Calculated properties

With DFT-r2SCAN, we obtain for tetragonal LuYIn6 (space group P4/mmm) a lattice parameter along the a axis of 4.593 angstrom, a lattice parameter c of 9.184 angstrom, a theoretical density of 8.166 g/cm³ and an average nearest-neighbor distance of 3.231 angstrom.
Calculations on orthorhombic Ga2AlPAs2 (space group Imm2) (-3% biaxial strain parallel to (010)) with DFT-PBEsol yield a lattice parameter along the a axis of 3.842 angstrom, a unit-cell edge length b of 4.041 angstrom, a lattice parameter c of 16.24 angstrom, a theoretical density of 4.575 g/cm³, an average nearest-neighbor distance of 2.372 angstrom and a shortest P–neighbor distance in the first coordination shell of 2.339 angstrom.
With DFT-PBEsol, we obtain for monoclinic Au8Zn2Ga (space group C2/m) a lattice parameter along the a axis of 14.25 angstrom, a unit-cell edge length b of 4.079 angstrom, a lattice parameter c of 6.510 angstrom, a theoretical density of 16.40 g/cm³, an average nearest-neighbor distance of 2.688 angstrom and a conventional unit cell angle β of 108.1 °.
In the lab, unstrained La2Zr2O7 (pyrochlore, Fd-3m) shows a density of 6.0941 g/cm³ (ceramic, theoretical density from XRD cell, X-ray lattice parameter). With DFT-HSE06, we obtain for monoclinic lanthanum zirconate (space group C2/m) (+3% biaxial strain parallel to (001)) a lattice parameter along the a axis of 7.341 angstrom, a unit-cell edge length b of 10.38 angstrom, a lattice parameter c of 5.459 angstrom, a theoretical density of 4.668 g/cm³, an average nearest-neighbor distance of 2.061 angstrom and a shortest O–neighbor distance in the first coordination shell of 1.976 angstrom.